First-principles data

| formula | space group | case | functional | change of the cell's net moment with one Al atom added [μB] |
|---|---|---|---|---|
| Ti2V3C4 | C2/m | interstitial Al | r²SCAN | 0.00 |